Calculated properties

r²SCAN with HSE06 band edges run on CaAu5 deposited on BAs(110) (remark: this method failed its lab check) finished: barrier height ΦBn = 1.45 eV, barrier height ΦBp = 0.31 eV